First-principles data

When Mg on Al's site next to Zn on Al's site in wurtzite AlN [P63mc] (charge +1, spin 3/2, about C1 symmetry, nucleus: N with 3 Al at 1.91 Å and 1 Mg at 2.25 Å, with the most spin) is calculated with HSE (remark: the ground state is unsure), the nitrogen-14 hyperfine interaction tensor eigenvalue closest to zero is -4.68 MHz, the principal component of A(¹⁴N) with the second-largest magnitude is -5.03 MHz, the ¹⁴N HFC tensor principal value of greatest magnitude is 25.9 MHz and the core contribution to A$_{iso}$(¹⁴N) is -10.3 MHz.
When S on N's site next to a vacancy of Ga in wurtzite GaN [P63mc] (charge -1, spin 1/2, about C1 symmetry, nucleus: N with 4 Ga at 1.95 to 1.96 Å, 2.97 Å from the atom with the most spin) is calculated with HSE, the nitrogen-14 hyperfine interaction tensor eigenvalue closest to zero is 3.41 MHz, the principal component of A(¹⁴N) with the second-largest magnitude is 3.42 MHz, the ¹⁴N HFC tensor principal value of greatest magnitude is 9.64 MHz and the core contribution to A$_{iso}$(¹⁴N) is -1.94 MHz.